DFT results

PBEsol gives the (11-20) surface of LiGeBiTe₃ (P3m1) (8.5 Å film) an E_vac − E_CBM of 3.9 eV.

PBEsol+D3(BJ) predicts that a 2D sheet of InGaSSe (P3m1) (2 layers) (remark: doubtful) has an E_vac − E_CBM of 4.5 eV.

r²SCAN+rVV10 predicts that the (11-20) surface of HgZn₂Se₂Te (P3m1) (8.4 Å film) has an E_vac − E_CBM of 4.1 eV.

PBEsol gives the (11-20) surface of Pb₃CdS₂Se₂ (R-3m) (10.4 Å film) an E_vac − E_CBM of 4.2 eV.

r²SCAN predicts that the (1 0 0) surface of BiPO₄ (Cmcm) (3.5 Å film) has an E_vac − E_CBM of 3.9 eV.

rVV10 predicts that a 2D sheet of In₂SeS (Pmn2₁) (2 layers) has an E_vac − E_CBM of 5.1 eV.

HSEsol predicts that the (1 0 0) surface of Pb₂HfRuO₆ (I4/m) (8.5 Å film) has an E_vac − E_CBM of 4.1 eV.

rMS-RPBEl predicts that the (11-20) surface of RaSb₂O₆ (P-31m) (8.0 Å film) has an E_vac − E_CBM of 4.0 eV.

HSE06 predicts that substitutional Se on the Br site in a sheet of ScBr₃ (4.17% Se) has an E_vac − E_CBM of 5.6 eV.

LDA predicts that the (010) surface of MgCdS2 (Pmc21) (7.0 Å film) has an E_vac − E_CBM of 4.3 eV.

HSE06 gives the (11-20) surface of KCaBiI6 (P312) (7.9 Å film) an E_vac − E_CBM of 3.8 eV.

HISS gives the (11-20) surface of BaBePH (P3m1) (17.9 Å film) an E_vac − E_CBM of 1.9 eV.

r²SCAN gives the (1 0 1) surface of CaCl₂ (P4₂/mnm) (13.9 Å film) an E_vac − E_CBM of 1.8 eV.

r²SCAN+D3(BJ) gives a 2D sheet of RhTeBr (P3m1) (1 layer) (remark: doubtful) an E_vac − E_CBM of 3.9 eV.

PBEsol predicts that the (0 1 0) surface of Ca₅ZnO₆ (C2/m) (10.0 Å film) has an E_vac − E_CBM of 1.4 eV.

r²SCAN predicts that the (11-20) surface of InAl₂P₂Sb (P3m1) (8.1 Å film) has an E_vac − E_CBM of 4.0 eV.